Task: estimate the HSE06 result for PbSn4In3Co4 (No. 38) (remark: doubtful: it includes the strain energy of another functional's geometry).
Answer: ΔH_mix relative to CoInSn (P4/mbm) and CoSnPb (P4/mbm) -2.357 meV per atom

Task: estimate the HISS result for a (010) slab of Sn5Se6 (No. 12) (18.4 Å film).
Answer: WF 4.90 eV

Q: What does r2SCAN+D3(BJ)-ATM give for GaBiO3 (No. 148)?
A: The cell volume per atom is 14.8 Å3/atom.

Q: What does PBE0@PBE give for a (11-20) slab of InNaSe2 (No. 166) (7.9 Å film)?
A: The electron affinity is 3.06 eV.

Task: estimate the r2SCAN result for neutral Bi on the Te site (Bi_Te) (site 1 of 2) in BiY4Te3 (No. 139) (40-atom cell) (remark: doubtful: the average over energy may be far from the value at the Fermi level itself, and can even change the other way).
Answer: mean density of states in a window of roughly ±0.4 eV centred on E_F 0.487 states/eV per atom

Task: estimate the rev-vdW-DF2 result for the (100) surface of CoNiCu (P4/nmm) (4.9 Å film) (remark: doubtful: it includes the strain energy of another functional's geometry).
Answer: specific surface energy 2.41 J m-2

Q: What does r2SCAN give for a neutral interstitial B atom (B_i) in Pt14CoV (No. 123) (32-atom cell)?
A: The displacement d_max of the most displaced host atom is 0.107 Å.

Q: What does PBEsol give for CrB-type scandium monosilicide?
A: The cell volume per atom is 17.6 Å3/atom.

Task: estimate the r2SCAN+D3(BJ) result for InSbO3 (No. 148).
Answer: a-axis length 5.376 Å, lattice constant c 19.94 Å, volumetric mass density 5.681 g/cm^3, avg. NN distance r_NN 2.016 Å and avg. interlayer spacing 6.645 Å

Task: estimate the r2SCAN result for a neutral vacancy on the Mn sublattice (V_Mn) in Al2Mn2YC (No. 123) (24-atom cell).
Answer: displacement d_max of the most displaced host atom 0.436 Å

Task: estimate the SevenNet-0 (machine-learned potential) result for a (010) slab of LaSbP2 (No. 8) (4.0 Å film) (remark: doubtful: the cells may differ in a second way, such as a distortion that only some of them made, so their differences needn't come from the stated change).
Answer: specific surface energy 0.56 J m-2

Q: What does LDA give for the (100) surface of Sn5SSe4 (I4/mmm) (8.4 Å film) (remark: doubtful: it includes the strain energy of another functional's geometry)?
A: The specific surface energy is 0.49 J m-2.